Calculated properties

1. wurtzite AlN, (V_N + B_Al) complex, charge +2, spin 1/2, about Cs symmetry, nucleus: N with 4 Al at 1.84 to 1.91 Å, 1.84 Å from the atom with the most spin, mean of 2 alike: r2SCAN on HSE06 geometries C_Q(¹⁴N) 0.36 MHz, net spin within the atom's Voronoi cell 0.033 electrons